Calculated properties

- ZnInGaO₄ (IGZO) (space group R3m, #160), vanadium-for-Ga substitution, orientationally averaged, ordered configuration, 1×10²⁰ cm⁻³ defects in the +2 charge state, without scattering by free carriers: PBEsol (partly with r2SCAN force constants) + T-matrix and Boltzmann transport (remark: the same calculation in r2SCAN missed its lab check on dopants that give free carriers; the real, disordered material conducts heat much less well) κL (300 K, defect mass perturbation only) 23.1 W/(m K)